Computed values

[DFT-r2SCAN] ordered KO3I0.5Br0.5 (space group R3m, No. 160) (remark: doubtful: the cell and its end members may not have kept one structure): energy of mixing from KO3Br and KO3I in the R3m structure = 10.82 meV/atom